First-principles data

ordered Cd0.75Zn0.25Te (Amm2, #38), -1.5% uniaxial strain along [100] by PBEsol (remark: without LO-TO splitting) -> highest zone-center phonon frequency 165 cm-1
Cs2Cd2F4BrCl (I4mm, #107), on the lattice of Rb2Cd2F4BrCl by r2SCAN+D4 (remark: without LO-TO splitting) -> highest zone-center phonon frequency 455 cm-1
Ba2Zn3CdO6 (C2) by r²SCAN (remark: without LO-TO splitting) -> highest zone-center phonon frequency 591 cm-1
Zr2RuHg (P4/mmm, #123) by PBEsol (remark: without LO-TO splitting) -> highest zone-center phonon frequency 221 cm-1
MgCd2S3 (P-3m1, #164) by PBEsol (remark: without LO-TO splitting) -> highest zone-center phonon frequency 315 cm-1
InAl3N2P2 (P3m1, #156) by HSE06 (remark: without LO-TO splitting) -> highest zone-center phonon frequency 720 cm-1
Ta2Pd (I4/mcm, #140) by PET-OMat-S (machine-learned potential) (remark: without LO-TO splitting) -> highest zone-center phonon frequency 313 cm-1
AuSn2In (P4/mmm, #123) by LDA (remark: without LO-TO splitting) -> highest zone-center phonon frequency 131 cm-1